DFT results

crystal	system	theory	remark	result
gaseous SiH3(SH)⁻	doublet, anion of: (sulfanyl)silane	ωB97X-D3(BJ)	the ion is at best metastable	highest spin population (Hirshfeld) on one monatomic H ligand of the Si center 0.12; Hirshfeld spin population on the sulfanyl ligand 0.28
clean Cu(111)	pinacolborane adsorbed, 0.88 nm² cell	transition-state theory on rev-vdW-DF2//r2SCAN+rVV10	this method missed its lab check on desorption	Arrhenius Ea for molecular desorption at 250 °C 0.39 eV; log10(k_des/s⁻¹) for molecular desorption at 150 °C 11.9; log10(k_des/s⁻¹) for molecular desorption at 250 °C 12.8
ZnO	iron on the zinc site, charge +1, 5 unpaired electrons, no free-carrier scattering, 1e20 defects/cm³	HSE06 (partly with r2SCAN force constants) + T-matrix and Boltzmann transport	the same calculation in r2SCAN missed its lab check on dopants that give free carriers; the defect's scattering is probably a little low; leaves out scattering by the defect's spin or reorientation; the longest shear waves are probably too slow	mean phonon scattering rate at 0.5 THz due solely to defect-induced IFC changes 0.0027 ns⁻¹; mean phonon scattering rate at 1 THz due solely to defect-induced IFC changes 0.042 ns⁻¹
adsorbed RuF5 on the Ru/Si-terminated (110) surface of CsCl-type RuSi	-	optB88-vdW//rev-vdW-DF2	the same calculation in rev-vdW-DF2 missed its lab check on binding energies; some starts fell apart, so it may be short-lived	harmonic ΔG_ads at 200 °C, 10 Pa -3.46 eV; harmonic ΔG_ads at 300 °C, 10 Pa -3.21 eV; harmonic ΔG_ads at 400 °C, 10 Pa -2.97 eV
formation of TiF4 and Ti(OH)4 from HF and Ti(OH)3(OTiF3) in aqueous solution	undissociated molecules at 1 mol/L in pure water, no explicit solvent	PBE0-D3(BJ)/SMD//B3LYP-D4	checked against only a few measurements; the continuum hydrates HF too weakly	Gibbs free energy of reaction at 25 °C -8.9 kJ/mol
Al/Co-terminated CoAl(110) with adsorbed H2O	-	rev-vdW-DF2	-	adsorption zero-point energy difference, adsorbed minus free state 0.07 eV; net charge of the adsorbed species by Bader analysis -0.09 e; Δφ on adsorption at 0.91 nm² per adsorbate -0.65 eV; top harmonic vibrational frequency of the adsorbed species 3601 cm^-1
low-density a-InGaZnO4 (ρ = 5.24 g/cm³)	O atom (bonded to 1 In, 1 Ga and 1 Zn at 1.84 to 2.09 Å), defect-free, quenched sample 7	r2SCAN with semicore states	such values missed their lab check; a learned potential made the glass	electric quadrupole coupling constant C_Q of the O-17 nucleus 5.72 MHz
second intermediate in the aqueous cleavage of the Si-N bond of Si(NH2)3-NHSi(CH3)3 (a cluster model of SiCN) by HF with H3O⁺	3 further explicit waters, etchant at 1 mol/L, its parts already together, associative path; at this point: adduct	B3LYP-D4/C-PCM	-	internuclear distance of the scissile Si–N bond to the leaving group 1.760 Å
bare Ru(0001)	etch step HF(g) → F (on 3 Ru) + H (on 3 Ru) (HF breaking its H-F bond), 1.01 nm² cell	rev-vdW-DF2//r2SCAN+rVV10	not checked against measurements	initial-state adsorption energy E_ads (negative values indicate binding) -0.20 eV; reaction energy relative to the separated reactants -0.90 eV
hydroxylated α-Al2O3(0001) (15.3 bridging OH/nm²)	surface O atom (bonded to 2 Al, and to Hf of the adsorbate; accepting an H bond from O; level with the adsorbate-free surface's top heavy atom) beside the adsorbed product of the step O-H* + HfCl4 → O-HfCl3* + HCl, coverage 0.73 per nm²	r2SCAN+rVV10	the product may have lower forms	O-Al bond length (min) 1.83 Å; longest O–Al bond length 1.94 Å; d(O–Hf_ads) 1.98 Å; length of the hydrogen bond accepted from oxygen, measured between H and the acceptor 2.24 Å
gas-phase reaction PMe3 + NH3 → PMe2(NH2) + CH4	-	PBE0-D3(BJ)	-	magnitude of the imaginary frequency at the transition state 462 cm^-1; r‡(N···H), breaking 1.060 Å; r‡(P···C), breaking 2.398 Å; C-H distance of the forming bond at the TS 1.820 Å; P-N distance of the forming bond at the TS 1.890 Å
amorphous SiO2 with 4.1 OH groups/nm²	intact adsorbed InMe3, coverage 0.69 per nm²	r2SCAN on r2SCAN+rVV10 geometries	one small patch, and a learned potential made the glass; the surface is metastable, as it has a lower form	change in the vacuum energy level from the adsorbate-free to the adsorbate-covered surface -0.17 eV
the gas-phase reaction RhCp(CO)(SMe2) → RhCp(SMe2) + CO	-	r2SCAN-D4//PBE0-D3(BJ)	not checked against measurements; a ground state's spin is unsure	BDE_298 262.3 kJ/mol
bare TiN(100) surface	MoCl5 adsorbed on a full inhibitor layer of butylphosphonic acid (bound by BuPO3H2 → PC4H10O3* + ½ H2; 5.6 per nm²), 1.78 nm² cell	transition-state theory on optB88-vdW//r2SCAN+rVV10	not checked against measurements; the adsorbed precursor is ionized, so this holds only at about one per cell; with estimated vibrations	Arrhenius Ea for molecular desorption at 400 °C 1.07 eV; log10(k_des/s⁻¹) for molecular desorption at 250 °C 6.5; log10(k_des/s⁻¹) for molecular desorption at 400 °C 8.8; log10(k_des/s⁻¹) for molecular desorption at 550 °C 10.3
gaseous WO2Me⁺	cation of: methyldioxotungsten	ωB97M-V//ωB97X-D3(BJ)	-	ground-state multiplicity 1
amorphous multicomponent oxide with In, Ga and Zn cations in a mole ratio of 3:1:1	Zn atom (bonded to 3 O; to 4 O without the defect; 2.37 Å from the defect) at an O vacancy holding two H (charge 0; as two H on metals; the missing O was bonded to 2 In and 2 Zn; nearest metals Zn at 1.9 Å, In at 2.2 Å, Zn at 2.5 Å, In at 2.5 Å and Zn at 3.0 Å)	HSE06 on r2SCAN geometries	such values missed their lab check; a learned potential made the glass	⁶⁷Zn C_Q 51.5 MHz